Boltzmann equation in PET-MAD, on a structure that the potential relaxed and DFT didn't gives La5Bi2Th3SbO8Te (P4mm) (temperature: 300) a MLIP-BTE fraction of phonon thermal conductivity arising from intermode tunneling at room temperature of 2.71 %, a 4-phonon scattering normalised by total scattering for heat-transporting modes at room temperature (phonon Boltzmann equation, MLFF) of 8.0 %, a phonon MFP at 50% of cumulative κL at room temperature from the Boltzmann transport equation with an MLIP of 27.7 nm, an a-axis lattice thermal conductivity at room temperature (BTE, machine-learned potential) of 9.51 W/(m K), a bb component of the lattice thermal conductivity tensor at room temperature (BTE with MLIP force constants) of 9.51 W/(m K) and a c-axis κ_lat at room temperature from Boltzmann transport with a machine-learned force field of 1.78 W/(m K).
r²SCAN+rVV10 predicts that Lu₃AsSeS (Imm2, No. 44) has a V/N of 21.2 A^3/atom.
r²SCAN+rVV10 predicts that a (001)-oriented surface of aluminium phosphate (P2₁, No. 4) has a surface energy γ of 1.41 J/m2.
r²SCAN predicts that calcium lanthanum neodymium telluride (CaLaNd₂Te₄) (P4/mmm, No. 123) has a ΔEf of -1.75 eV per atom.
phonons alone in r²SCAN, at 300 K predicts that VMo₂ intermetallic (P3̄m1, No. 164) (spin-orbit: if heavy) has a resistivity due to phonon scattering at room temperature, calculated with the r2SCAN functional and any correction for spin-orbit interaction of 5.29 uOhm cm and an electronic mean free path ℓ at room temperature from r²SCAN, with any spin–orbit coupling correction included of 15.5 nm.
r²SCAN gives Er2HfSeS4 (Pnma) (remark: 4f moments left out) a net spin moment of 0.00 μ_B/atom.
r²SCAN predicts that IrRu₃Sn₆LaTe₆ (R3, No. 146) has a lattice thermal conductivity along the most conductive direction at room temperature (BTE, r2SCAN) of 1.86 W/(m K).
r²SCAN+D4 predicts that lithium silver telluride (Li₂Ag₄Te₃) (P3̄m1, No. 164) has a calculated density of 6.34 g/cm3 and an energy relative to competing phases of 40 meV/atom.
linear response in r²SCAN predicts that Ti₄SiN₂ (Cmcm, No. 63) has an electron-phonon interaction constant λ of 0.40.
r²SCAN predicts that lithium bismuth indium sulfide (Li₂BiInS₄) (P2/c, No. 13) has a static relative permittivity of 72.5.
r²SCAN predicts that sillimanite (Al₂SiO₅) has a ΔEf of -3.21 eV per atom. Experiment gives Al2SiO5 (Pnma) a formation enthalpy of -2587.8 kJ/mol (sillimanite, 298 K).
r²SCAN+rVV10 predicts that thulium sulfide (Tm₅S₇) (C2/m, No. 12) has a ΔEf of -2.40 eV per atom.
r²SCAN gives Sc4Tc2AlSi (P4/mmm) a ΔEf of -0.45 eV per atom.
Meep, on r²SCAN gives MgTaN2 (I41/amd) a wire grid polarizer contrast ratio at 193 nm of 35.5 dB and a transmission of the wire grid at 193 nm of 25 %.
r²SCAN predicts that m-hafnia has a r2SCAN electronic dielectric constant of 4.54. Measurements on HfO2 (phase not stated) find an electronic permittivity of 4 (refractive index squared).
r²SCAN, of the electrons alone, at long wavelengths gives Be₄Sr₂BaSi₄B₄O₂₁ (Pmn2₁, No. 31) a RI of 1.712 and a birefringence Δn of 0.012.